With ωB97X-D3(BJ), we obtain for gaseous MnCp(CO)2(NH3)⁺ (doublet, cation of: amminedicarbonyl(cyclopentadienyl)manganese) a θ(Cp-Mn-N) of 126 deg.